DFT results

Task: estimate the r²SCAN result for the O vacancy adjacent to the O vacancy in α-quartz GeO₂ (defect charge of +2) (remark: the vacancy's electrons may be shared out unevenly).
Answer: atoms-in-molecules (AIM) charge of one germanium atom 0.9 Å from the defect's center 1.38 e, O Bader charge averaged over 2 atoms located 2.4 Å from the center of the defect -1.25 e, O Bader charge averaged over 2 atoms located 3.0 Å from the center of the defect -1.26 e, atoms-in-molecules (AIM) charge of one oxygen atom 3.8 Å from the defect's center -1.25 e, O Bader charge averaged over 2 atoms located 3.9 Å from the center of the defect -1.23 e and atoms-in-molecules (AIM) charge of one germanium atom 4.3 Å from the defect's center 2.49 e

Q: What does r²SCAN give for Ge_i in a-SiOCN:H (11% H) (for q = +2, averaged over cells with only the lowest-energy site of each counted) (remark: the glass is a bond-switching model)?
A: The Bader charge of Ge is 1.27 e and the total spin moment M_tot is 0.0 Bohr magnetons.

Task: estimate the r²SCAN result for vacancy-assisted Ge migration in Ir1 O2 (#136) (on the Ir sublattice, in a pair with one Ir vacancy).
Answer: QTAIM charge of Ge in the ground-state configuration 2.52 e, magnetic moment of Ge in the lowest-energy state 0 Bohr magnetons, relaxation volume Ω_rel of the lowest-energy state -7.1 Å3 and d_min(Ge-O) in the lowest-energy configuration 1.90 Å

Q: What does r²SCAN on r²SCAN+rVV10 geometries give for a surface Ge atom (bonded to 4 Ge, and to Ti of the adsorbate; 1.7 Å below the adsorbate-free surface's top heavy atom) beside the adsorbed product of the step TiCl4 → TiCl3* + Cl* on bare Ge(100), with buckled dimers (p(2×2)) (coverage 0.78 per nm²) (remark: the product may have lower forms)?
A: The ground-state q_Bader(Ge) is -0.24 e and the Bader charge of Ge with the core hole (hole charge included) is -0.53 e.

Q: What does r²SCAN give for Ge migration by the vacancy mechanism in VN (P-6m2) (on V's site, paired with a vacancy of V) (remark: a structure wasn't relaxed in its final electronic state)?
A: The QTAIM charge of Ge in the ground-state configuration is 1.55 e, the magnetic moment of Ge in the lowest-energy state is 0.02 Bohr magnetons, the relaxation volume Ω_rel of the lowest-energy state is 2.8 Å3 and the d_min(Ge-N) in the lowest-energy configuration is 1.86 Å.